Computed values

| Compound | Space group | Method | Remark | Result |
|---|---|---|---|---|
| PdIrLaAs₂ | P4/nmm | r²SCAN | - | electrons per atom (filled shells, Pd 4d) 9.3; band centre from the Fermi level (filled shells, Pd 4d) -3.08 eV; electrons per atom (filled shells, As 4s) 1.5; band centre from the Fermi level (filled shells, As 4s) -11.81 eV; electrons per atom (filled shells, As 4p) 3.5; band centre from the Fermi level (filled shells, As 4p) -4.14 eV |
| HgAg₂I₄ | P4̄2m | r2SCAN+rVV10 | - | mean Bader charge (Ag) 0.33 e; mean Bader charge (Hg) 0.45 e; mean Bader charge (I) -0.27 e |
| Ga₂Ag₄Ca₃ | C2/m | r²SCAN | - | elastic constant (C46) -2.3 GPa |
| SnSr₂I₆ | C2/m | HSE | - | computed band gap 3.01 eV |
| Na₃PuO₆H₂ | Fdd2 | HSE | - | computed least direct gap 3.76 eV |
| pyrochlore Ir₂In₂O₇ | - | r²SCAN | - | states at the Fermi level 0.37 per eV per atom |
| ScNaK₂O₃ | Cmme | r²SCAN | - | electron effective mass 0.48 m_e |
| Ga₄Pt₂ScCa | Amm2 | r²SCAN | - | quadrupole coupling size (Sc) 16.4 MHz; highest NQR line (Sc) 3.19 MHz |
| Nb2RhIr | P4/mmm | r²SCAN | - | elastic constant (C11) 316 GPa; elastic constant (C12) 240 GPa; elastic constant (C13) 192 GPa; elastic constant (C33) 428 GPa; elastic constant (C44) 122 GPa; elastic constant (C66) 132 GPa |
| Be₂K₂F₇ | C2/m | r²SCAN | - | formation energy -3.01 eV/atom |
| SnIn₅Sr₅ | P6̄m2 | r²SCAN | - | bulk modulus 34 GPa |
| BaMnUO6 | P312 | r2SCAN+U | - | quadrupole coupling size (Mn) 4.57 MHz; highest NQR line (Mn) 1.37 MHz; field gradient Vzz (O) 6.08 ×10²¹ V/m²; field gradient's asymmetry (O) 0.33; quadrupole coupling size (O) 3.76 MHz; highest NQR line (O) 1.11 MHz |
| YbIrSb | Pnma | r²SCAN | - | resistivity times mean free path along worst axis 27.5 ×10⁻¹⁶ Ω m²; spin polarisation of current 42 % |
| HfPd4Au3 | I4/mmm | r²SCAN | - | formation energy -0.48 eV/atom |
| Bi₂AuNi | P3̄m1 | r²SCAN | - | volume 22.5 Å³/atom |
| PtNiFe₄ | Pmmm | r²SCAN | - | field gradient Vzz (Ni) 5.72 ×10²¹ V/m²; field gradient's asymmetry (Ni) 0.83; quadrupole coupling size (Ni) 22.4 MHz; highest NQR line (Ni) 12.4 MHz |
| CaAl2GeO6 | R-3 | r²SCAN | - | distance to the next valence band 0.07 eV |
| V₃Mg₂Cu₂KO₁₂ | C2/c | r²SCAN | - | distance to the next valence band of its spin 0.11 eV |
| cubic Laves phase SrPd2 | Fd-3m | r²SCAN | metallic, and in good metals electrons carry most of the heat | electronic thermal conductivity by Wiedemann Franz at 300 K 39 W/(m K); bulk over shear modulus 2.61; longitudinal sound speed 4.09 km/s; transverse sound speed 2.06 km/s; mean sound speed 2.31 km/s; Debye temperature 252 K; minimum lattice thermal conductivity 0.61 W/(m K) |
| Ni₂Ti₂GeSb | I4̄2d | r²SCAN | - | interband ε2 (3 eV) 20; interband ε2 (5 eV) 8.8 |
| InMg₁₁Y | C2/m | r²SCAN | - | width of hyperbolic range 0.00 eV; mean interband ε2 from 800 to 2500 nm 63 |
| double perovskite MoCaBa₂O₆ | - | r²SCAN | - | elastic constant (C11) 241 GPa; elastic constant (C12) 64.2 GPa; elastic constant (C44) 57.7 GPa |
| YIrP | I41md | r²SCAN | - | colour CIELAB (L*) 74; colour CIELAB (a*) -3; colour CIELAB (b*) 2; colour CIELAB (C*) 3 |
| Pd₁₄MnW | P4/mmm | r²SCAN | - | formation energy -0.14 eV/atom |
| N2S3O | Cc | r2SCAN+rVV10 shifted to the HSE06 gap | - | refractive index at 589 nm (at 56° from c) 1.89; refractive index at 589 nm (along b) 2.29; refractive index at 589 nm (at 29° from a) 2.62 |
| Ti₂CSe | R3m | r²SCAN | - | plasma frequency 2.05 eV; rms Fermi velocity 3.53 ×10⁵ m/s; resistivity times mean free path 42.8 ×10⁻¹⁶ Ω m²; lowest plasma frequency 1.70 eV; highest plasma frequency 2.21 eV; resistivity times mean free path along best axis 37.2 ×10⁻¹⁶ Ω m² |
| MoPd3Pt3 | P63/m | r²SCAN | - | states at Fermi level with spin-orbit coupling 0.64 per eV per atom |
| La2Pd4Pt3 | Fmmm | r²SCAN | - | states at Fermi level with spin-orbit coupling 0.45 per eV per atom |
| Pd3Ag3Au2 | Immm | r²SCAN | - | mean Bader basin volume (Pd) 16.3 Å³; mean Bader basin volume (Ag) 15.5 Å³; mean Bader basin volume (Au) 17.8 Å³ |
| IrNiZr | P6₃/mmc | r²SCAN | - | interband ε2 (3 eV) 18; interband ε2 (5 eV) 12 |
| Ca2Ge2Bi | P4/mbm | r2SCAN+rVV10 | - | formation energy -0.67 eV/atom |
| Sc₂MnSe₂S₂ | Cm | r²SCAN | - | formation energy -1.76 eV/atom |